At the r²SCAN+rVV10 level, the point defect Mo_Ni in 2H-barium nickelate (1 out of 6) shows a substitutional energy of -3.80 eV.

At the DFT-HSE06 level, the (010) surface of Sr2Bi2O2Te3 [C2/m] (4.2 Å film) (remark: doubtful: it includes the strain energy of another functional's geometry) shows a surface energy of 0.32 J/m².